Simulation summary

LiScPdNi in F-43m, No. 216 / PET-OMat-S (machine-learned potential) (remark: without LO-TO splitting) / highest-frequency Γ mode without LO–TO splitting 382 1/cm
TaFe2Al in P4/mmm, No. 123, cell parameters taken from VFe2Al / PET-OMat-S (machine-learned potential) (remark: without LO-TO splitting) / highest-frequency Γ mode without LO–TO splitting 434 1/cm
Hf3CdC2 in P63/mmc, No. 194 / PET-MAD-S 1.6 (machine-learned potential) (remark: without LO-TO splitting) / highest-frequency Γ mode without LO–TO splitting 584 1/cm
Ti4W5 in I4/mmm, No. 139 / MACE-MPA-0 (machine-learned potential) (remark: without LO-TO splitting) / highest-frequency Γ mode without LO–TO splitting 239 1/cm
TiMnCoGa in F-43m, No. 216 / GGA-PBEsol (remark: without LO-TO splitting) / highest-frequency Γ mode without LO–TO splitting 273 1/cm
HfPd8 in I4/mmm, No. 139 / HSE06 hybrid DFT (remark: without LO-TO splitting) / highest-frequency Γ mode without LO–TO splitting 198 1/cm
Cs2CuRhF6 in Fm-3m / LDA+U (remark: without LO-TO splitting) / highest-frequency Γ mode without LO–TO splitting 457 1/cm
Fe5Sn in P4/mmm, No. 123 / PET-OMat-S (machine-learned potential) (remark: without LO-TO splitting) / highest-frequency Γ mode without LO–TO splitting 271 1/cm
PdAg6 in R-3m, No. 166 / PET-OMat-S (machine-learned potential) (remark: without LO-TO splitting) / highest-frequency Γ mode without LO–TO splitting 152 1/cm
tetragonal CHN, at a pressure of 1 GPa / r2SCAN+D3(BJ) (remark: without LO-TO splitting) / highest-frequency Γ mode without LO–TO splitting 3196 1/cm
BaSbAs in P21/m / MACE-MPA-0 (machine-learned potential) (remark: without LO-TO splitting) / highest-frequency Γ mode without LO–TO splitting 149 1/cm
BaSrCa4P2As2 in I4mm / GGA-PBEsol (remark: without LO-TO splitting) / highest-frequency Γ mode without LO–TO splitting 333 1/cm
Ta5Mn3 in P4/mmm, No. 123 / MACE-MPA-0 (machine-learned potential) (remark: without LO-TO splitting) / highest-frequency Γ mode without LO–TO splitting 250 1/cm
NbAg8 in I4/mmm, No. 139 / SevenNet-0 (machine-learned potential) (remark: without LO-TO splitting) / highest-frequency Γ mode without LO–TO splitting 167 1/cm
Cs2ZnGeSe4 in P4/nbm, No. 125 / SevenNet-0 (machine-learned potential) (remark: without LO-TO splitting) / highest-frequency Γ mode without LO–TO splitting 245 1/cm
CsNbCl3 in P63/mmc, No. 194 / MACE-MPA-0 (machine-learned potential) (remark: doubtful: it relaxed to a cell whose proportions differ from the given one's by over 8%; without LO-TO splitting) / highest-frequency Γ mode without LO–TO splitting 243 1/cm
SnZn3S2Se2 in Cmm2, No. 35 / MACE-MPA-0 (machine-learned potential) (remark: without LO-TO splitting) / highest-frequency Γ mode without LO–TO splitting 292 1/cm
Nb6MnIn in Pm-3, No. 200 / GGA-PBEsol (remark: without LO-TO splitting) / highest-frequency Γ mode without LO–TO splitting 277 1/cm
V3O in I-42m / GGA-PBEsol (remark: without LO-TO splitting) / highest-frequency Γ mode without LO–TO splitting 486 1/cm
SrCo3V4O12 in Im-3, No. 204 / PET-OMat-S (machine-learned potential) (remark: without LO-TO splitting) / highest-frequency Γ mode without LO–TO splitting 697 1/cm
Mn3Fe3Co2Ni2 in P4mm, No. 99 / MEAM (force field) (remark: without LO-TO splitting) / highest-frequency Γ mode without LO–TO splitting 264 1/cm
Pb7S6Te in R-3m, No. 166 / PET-MAD-S 1.6 (machine-learned potential) (remark: without LO-TO splitting) / highest-frequency Γ mode without LO–TO splitting 233 1/cm
Sr2PtCd in R3m, No. 160 / GGA-PBEsol (remark: without LO-TO splitting) / highest-frequency Γ mode without LO–TO splitting 168 1/cm
HfCuPb in P63/mmc, No. 194 / PET-OMat-S (machine-learned potential) (remark: without LO-TO splitting) / highest-frequency Γ mode without LO–TO splitting 170 1/cm
V5Fe in Cmmm, No. 65 / GGA-PBEsol (remark: without LO-TO splitting) / highest-frequency Γ mode without LO–TO splitting 320 1/cm
PtMnPb2O6 in R-3, No. 148 / PET-OMat-S (machine-learned potential) (remark: without LO-TO splitting) / highest-frequency Γ mode without LO–TO splitting 538 1/cm
Cd2Zn2SSe3 in P3m1, No. 156 / GGA-PBEsol (remark: without LO-TO splitting) / highest-frequency Γ mode without LO–TO splitting 310 1/cm
BaCu2Ga2 in P4/nmm, No. 129 / MACE-MPA-0 (machine-learned potential) (remark: without LO-TO splitting) / highest-frequency Γ mode without LO–TO splitting 176 1/cm
CH3Cl in P21/c, at 2 GPa / r2SCAN+D3(BJ) (remark: without LO-TO splitting) / highest-frequency Γ mode without LO–TO splitting 3209 1/cm
MgNb2C in R3m, No. 160 / SevenNet-0 (machine-learned potential) (remark: without LO-TO splitting) / highest-frequency Γ mode without LO–TO splitting 614 1/cm
BeHg3S4 in P-43m, No. 215 / GGA-PBEsol (remark: without LO-TO splitting) / highest-frequency Γ mode without LO–TO splitting 480 1/cm
Fe6Ga2N in Fm-3m, No. 225 / GGA-PBEsol (remark: without LO-TO splitting) / highest-frequency Γ mode without LO–TO splitting 448 1/cm